First-principles data

interstitial molecular O2 in amorphous gallium zinc oxide (Ga:Zn = 2:1), averaged over void-adjacent sites | DD-PBE0 + transition-state theory with r2SCAN prefactors (remark: a learned potential made the glass; not checked against measurements; it may sooner change its charge at most sites; a lower hop is often missed; one hop doesn't show how mobile it is) | log10 of the hop frequency (s⁻¹) of O2 over its lowest migration barrier at 100 °C, q = 0: -9.4 | log10 of the hop frequency (s⁻¹) of O2 over its lowest migration barrier at 250 °C, q = 0: -3.4 | log10 of the hop frequency (s⁻¹) of O2 over its lowest migration barrier at 400 °C, q = 0: -0.1
HfO2:La (6.25 cat%) in the monoclinic P21/c phase with compensating V_O on 1.56% of sites, polar-phase (001) in-plane lattice, ε∥ = 0%, this phase in its lowest-energy epitaxial orientation, single quasirandom Hf30La2O63 supercell | r2SCAN+rVV10 | average Bader charge of La: 2.13 e | average Bader charge of Hf: 2.72 e | average Bader charge of O: -1.36 e
amorphous In-Ga-Zn oxide (In:Ga:Zn = 5:1:6), O atom (bonded to 3 In and 1 Ga at 1.87 to 2.43 Å), defect-free, quenched sample 7 | LAK on r2SCAN geometries (remark: such values missed their lab check; a learned potential made the glass) | electric quadrupole coupling constant C_Q of the O-17 nucleus: -3.49 MHz
wurtzite AlN [P63mc], Hf_{Al}-O_{N} pair, charge 0, atom: Hf with 4 N at 2.03 to 2.93 Å and 1 O at 2.11 Å, part of the defect | r2SCAN | ground-state Bader charge of Hf: 1.87 e